First-principles data

1. the gas-phase reaction MoO2Br2 + cyclo[NHSiH2NHSiH2] → MoO(cyclo[NSiH2NHSiH2])(OH)Br2, second reactant: a molecular model of a silazane ring of two Si; surface modeled: silicon nitride: transition-state theory with Eckart tunneling on r2SCAN-D4//ωB97X-D3(BJ) (remark: not checked against measurements; a structure keeps a stray imaginary mode) log₁₀ of the second-order rate constant (cm³ molecule⁻¹ s⁻¹) in the infinite-pressure limit at 100 °C -27.0, log₁₀ of the second-order rate constant (cm³ molecule⁻¹ s⁻¹) in the infinite-pressure limit at 200 °C -24.7, log₁₀ of the second-order rate constant (cm³ molecule⁻¹ s⁻¹) in the infinite-pressure limit at 300 °C -23.1, log₁₀ of the second-order rate constant (cm³ molecule⁻¹ s⁻¹) in the infinite-pressure limit at 400 °C -21.9
2. WNiP (space group P$\bar{6}$2m), after r2SCAN structural relaxation: PBEsol + Boltzmann transport with a constant mean free path (remark: the same calculation in r2SCAN missed its lab check) ordinary R$_H$ (B ∥ a, B → 0, 295 K) -4.56 ×10⁻¹⁰ m³/C, ordinary Hall resistivity per unit field ρ$_H$/B at 295 K for weak B along c (negative for electron-like conduction) -5.18 ×10⁻¹⁰ m³/C, orientationally averaged weak-field ordinary Hall coefficient at 295 K -4.77 ×10⁻¹⁰ m³/C
3. amorphous Ga-Zn oxide (Ga:Zn = 2:1), Ga atom (neighbours O at 1.82, 1.84, 1.86 and 1.90 Å; nearest metal Zn at 2.82 Å; 3.23 Å from the defect) at an O vacancy (charge +1; the missing O was bonded to 2 Ga and 1 Zn; nearest metals Zn at 1.6 Å, Ga at 1.7 Å, Ga at 2.7 Å, Ga at 3.2 Å and Ga at 3.5 Å): HSE06 on r2SCAN geometries (remark: a learned potential made the glass; this form is never the stable one in HSE06) local s spin magnetization inside the PAW sphere -0.002 electrons, p component of the local spin magnetization in the PAW sphere -0.002 electrons, n$_d$↑ − n$_d$↓ in the atom's PAW sphere 0.000 electrons
4. wurtzite AlN with Gd on 8.33% of the cation sites, (0001) film at 0% biaxial strain, one quasi-random Al44Gd4N48 cell, uniform polarization reversal through the layered hexagonal structure: DFT-PBEsol P$_{sp}$ (half the switching charge along c) 126.2 μC cm⁻²
5. hexagonal La$_2$O$_3$, lead atom occupying a lanthanum lattice site, Δμ$_i$ = 0 for all elements, relative to the elemental phases: rev-vdW-DF2 with HSE06 band edges (remark: not checked against measurements) defect formation energy with E$_F$ halfway between the VBM and CBM 5.68 eV, energetically most favorable charge state, Fermi level halfway between VBM and CBM -1 e
6. TiF$_4$ on H-terminated Si$_{0.5}$Ge$_{0.5}$(100)-(2×1), with one H per dimer atom, molecularly adsorbed at 0.82 per nm²: RPBE-D3//r2SCAN+rVV10 (remark: not checked against measurements; one random arrangement of the alloy) electronic adsorption energy ΔE$_{ads}$, exothermic negative -0.32 eV
7. gas-phase dissociative ionization e⁻ + As(OMe) → As⁺ + OCH3 + 2 e⁻: CCSD(T)//ωB97X-D3(BJ) (remark: not checked against measurements; an atom's spin-orbit lowering may be too small) thermodynamic energy threshold E$_{thr}$ at 0 K 12.45 eV
8. isolated Li atom on suspended pristine single-layer h-BN, at its landing site: r2SCAN+rVV10 (remark: this method missed its lab check) out-of-plane distance from the center plane of the sheet 2.47 Å
9. neutral B atom interacting with a neutral As atom in vacuum, sign convention: + for a positive As end, state: lowest found: scalar-relativistic r2SCAN electric dipole moment μ(r = 0.1 Å) 1.59 D, electric dipole moment μ(r = 0.125 Å) -0.02 D, electric dipole moment μ(r = 0.15 Å) 0.18 D, electric dipole moment μ(r = 0.2 Å) 1.31 D, electric dipole moment μ(r = 0.25 Å) 2.39 D, electric dipole moment μ(r = 0.3 Å) 3.32 D
10. bare Cu(111), C atom (bonded to H, 2 C and Hf; one of 10 alike) of intact adsorbed HfCp2Cl2, coverage 1.14 per nm²: r2SCAN+rVV10 length of the C–H bond 1.08 Å, internuclear distance of the carbon-carbon bond 1.41 Å, length of the C–Hf bond 2.51 Å, height above the topmost non-hydrogen atom of the adsorbate-free surface 3.3 Å
11. SiCl4 adsorbed on bare Co(0001), coverage 1.19 per nm², intact: vdW-DF2 (remark: the same calculation in r2SCAN+rVV10 missed its lab check; at best metastable, as a reacted form is lower in r2SCAN+rVV10) electronic adsorption energy ΔE$_{ads}$, exothermic negative -0.38 eV
12. LaRhGe$_2$ (space group Cmcm), r2SCAN-optimized geometry with lattice parameters c < a < b: hybrid DFT (HSE06) areal ballistic conductance for transport normal to the (001) plane 0.641 ×10¹⁵ S/m², areal ballistic conductance for transport normal to the (100) plane 0.555 ×10¹⁵ S/m², areal ballistic conductance for transport normal to the (010) plane 0.259 ×10¹⁵ S/m², areal ballistic conductance for transport normal to the (110) plane 0.544 ×10¹⁵ S/m², areal ballistic conductance for transport normal to the (101) plane 0.595 ×10¹⁵ S/m², areal ballistic conductance for transport normal to the (011) plane 0.626 ×10¹⁵ S/m²
13. AlHF + Cl⁺ + 2e⁻ channel in the electron ionization of gas-phase AlHFCl: CCSD(T)//ωB97X-D3(BJ) (remark: not checked against measurements) thermodynamic energy threshold E$_{thr}$ at 0 K 18.00 eV
14. neutral Na atom interacting with a neutral Ir atom in vacuum, lowest electronic state found, classical scattering, repulsive part of the potential, Ir projectile on a stationary Na target, lab-frame energy: scalar-relativistic r2SCAN (remark: not checked against measurements) nuclear stopping cross section at 936 eV 642 eV Å², nuclear stopping cross section at 2808 eV 1180 eV Å², nuclear stopping cross section at 9361 eV 2020 eV Å², nuclear stopping cross section at 28083 eV 3040 eV Å²
15. gas-phase reaction Rh(acac)3 + NH3 → Rh(NH2)(acac)2 + Hacac, acac: acetylacetonato: transition-state theory on ωB97M(2)//PBE0-D3(BJ) (remark: not checked against measurements; the saddle lies below the separated products; a lower saddle may have been missed; the barrier from the reactants' complex may be much higher) base-10 logarithm of the per-molecule reaction rate in s⁻¹ at 200 °C and p(co-reactant) = 100 Pa -9.3, base-10 logarithm of the per-molecule reaction rate in s⁻¹ at 300 °C and p(co-reactant) = 100 Pa -7.1, base-10 logarithm of the per-molecule reaction rate in s⁻¹ at 400 °C and p(co-reactant) = 100 Pa -5.5
16. aqueous cleavage of the Ti-N bond of Ti(OH)3-NHTi(OH)3 (a cluster model of the oxidised surface of a nitride of Ti) by two HF, with 3 extra waters treated explicitly, 1 mol L⁻¹ preassembled etchant, metal first coordinates the incoming group: r2SCAN-D4/SMD//B3LYP-D4 (remark: this method missed its lab check; no saddle was found, so a constrained structure stands in for it; includes the metal's uptake of water; the metal may hold too few waters; forms with a further bridge, which can be much lower, were left out) Gibbs energy ΔG of the Ti–N bond-breaking transition state TS3 at 25 °C referenced to infinitely separated reactants -62.9 kJ mol⁻¹
17. reaction Ru(CH2CHCHCH2)(PhEt)* → Ru(CH2CHCHCH)(PhEt)* + H* on Ru(10-15), PhEt: ethylbenzene: r2SCAN+rVV10//rev-vdW-DF2 (remark: the same calculation in rev-vdW-DF2 missed its lab check) activation energy from the adsorbed reactant 0.72 eV, E$_a$,app (from the gas-phase reactant) -4.35 eV
18. amorphous InGaZnO4 of low density (4.75 g/cm³), O atom (bonded to 2 In and 1 Zn at 1.96 to 2.08 Å), defect-free, quenched sample 5: LAK on r2SCAN geometries (remark: such values missed their lab check; a learned potential made the glass) NQCC C_Q for ¹⁷O 4.00 MHz
19. Si$_2$N$_2$O with an amorphous structure, reaction Si-O + HF → Si-F + H-O of one molecule with one Si-O bond, lowest among the bonds of this kind examined: PBE0-D3(BJ) on r2SCAN+rVV10 geometries (remark: barely checked against measurements; a learned potential made the glass; probably about 0.2 eV too low, to judge by coupled cluster on molecules; the molecule may have easier ways to react; the attacked bond doesn't fully break) barrier height ΔE‡ relative to the infinitely separated molecule and glass 0.17 eV
20. amorphous oxide of In and Ga in the atomic ratio 1:2, O atom (bonded to 1 In and 3 Ga; to 1 In and 2 Ga without the defect; 3.75 Å from the defect) at an O vacancy (charge +2; the missing O was bonded to 2 In and 2 Ga; nearest metals In at 2.1 Å, Ga at 2.4 Å, Ga at 2.5 Å, In at 2.5 Å and Ga at 3.6 Å): LAK on r2SCAN geometries (remark: such values missed their lab check; a learned potential made the glass) NQCC C_Q for ¹⁷O 2.70 MHz
21. gas-phase reaction AsMe2(NiPr2) → AsMe2 + NiPr2: CCSD(T)//PBE0-D3(BJ) (remark: not checked against measurements) ΔH$_{diss}$(298 K) of the bond 233.4 kJ mol⁻¹
22. AlN, selenium atom occupying a nitrogen lattice site, 1E20 defects/cc, defect charge +1, free-carrier scattering off: r2SCAN + T-matrix and Boltzmann transport (remark: this method missed its lab check on dopants that give free carriers; the defect's scattering is probably a little low) κ$_L$ (⊥ c, 300 K) 133 W/m·K, phonon thermal conductivity parallel to the c-axis at room temperature 130 W/m·K
23. wurtzite GaN (space group P63mc), As on N's site next to a vacancy of Ga, net spin 1 μB at charge 0 and 0 μB at charge -1: DFT (r2SCAN) (remark: the same atoms are lower as another defect; it has rearranged away from the named sites; one charge is never the lowest (negative U); such values missed their lab check) Franck–Condon shift d$_{FC}$ in charge state 0, from the geometry of charge state -1 1.40 eV
24. reaction Ti(NH2)(Cp)* + H* → Ti(NH2)* + CpH* on N/Ti-terminated TiN(100): r2SCAN+rVV10//rev-vdW-DF2 (remark: this method puts whole depositions too far uphill) ΔE$_{rxn}$ (species adsorbed separately) 2.51 eV
25. monoclinic HfO$_2$($\bar{1}$11) hydroxylated to 2.3 bridged and 2.3 terminal OH groups/nm², C atom (in C8H11O2Si; bonded to 3 H and O; one of 2 alike) of the adsorbed product of the step O-H* + SiPh(OMe)3 → O-SiPh(OMe)2* + MeOH, surface coverage 0.76 nm⁻²: r2SCAN on r2SCAN+rVV10 geometries (remark: the product may have lower forms) Q$_{Bader}$ of C (ground state) 0.45 e, Bader charge on core-ionised C, counting the hole's positive charge -0.59 e, Bader electrons gained by the adsorbate upon core-hole creation (overestimates the charge transfer) 0.15, spread of the C 1s initial-state shifts across like atoms (highest minus lowest) 0.07 eV
26. O-covered Mo(110) (0.50 ML, threefold sites, 2×1), F atom (bonded to 2 Mo of the surface; F-surface Mo 2.09 to 2.12 Å; one of 2 alike) of reacted NF3 (split into N (on Mo) and 3 × F (on Mo)), surface coverage 0.89 nm⁻²: RPBE ΔSCF on r2SCAN+rVV10 geometries (remark: its lab check passed, but had no case like this; other products may be lower) BE(F 1s) relative to the Fermi edge with single-line experimental calibration 683.80 eV
27. SrIn$_4$ (space group I4/mmm), after r2SCAN structural relaxation: LAK + Boltzmann transport with a constant mean free path (remark: not checked against measurements) transverse orbital magnetoresistance Δρ/ρ at Bλ = 100 T nm (averaged over three axes) 5.4 %, transverse orbital magnetoresistance Δρ/ρ at Bλ = 1000 T nm (averaged over three axes) 90 %, longitudinal orbital magnetoresistance Δρ/ρ at Bℓ = 100 T nm, averaged over three axes 3.2 %, longitudinal orbital magnetoresistance Δρ/ρ at Bℓ = 1000 T nm, averaged over three axes 38 %
28. P substituting for Ni at the (110) twin boundary in MnP-type NiSi, substituting for Ni 2.7 Å from the boundary plane, one solute atom per 0.68 nm²: DFT (r2SCAN) (remark: not checked against measurements) solute segregation energy, referenced to a substitutional site in bulk NiSi (negative values favour segregation) -0.35 eV
29. peroxide center from intrinsic hole trapping (q = +2) in amorphous indium-gallium-zinc oxide with a metal atom ratio of 5:1:6, average taken over sites lying at the VB edge E$_V$: DFT (r2SCAN) (remark: a learned potential made the glass; not checked against measurements, and a related check on crystals missed) (2+/0) level's depth below the conduction band minimum 1.26 eV, (2+/0) level relative to the valence band maximum -0.18 eV
30. (Gd, Ta) co-doped monoclinic ZrO$_2$ (P21/c) with 3.12% Gd and 3.12% Ta on the cation sites, 0 GPa, Zr$_{30}$GdTaO$_{64}$ quasirandom supercell, single configuration: DFT (LDA) (remark: not checked against measurements) minimum pseudocubic lattice parameter 5.090 Å, length of the middle pseudocubic axis 5.188 Å, pseudocubic long-axis length 5.239 Å
31. parallel H-MoTe$_2$ bilayer switching from AbA BcB to AbA CaC stacking by interlayer sliding, at 4 GPa vertical pressure, sites listed from the bottom up, capitals for anions: rev-vdW-DF2 (remark: not checked against measurements; sensitive to the choice of valence shells) activation energy for interlayer sliding 60.10 meV per unit cell, sliding energy barrier per unit area 5.592 meV/Å^2, interlayer shear strength 1381 MPa
32. single Pb adatom on a free-standing h-BN monolayer containing a single B vacancy, at its landing site: r2SCAN+rVV10 (remark: this method missed its lab check) out-of-plane distance from the center plane of the sheet 1.82 Å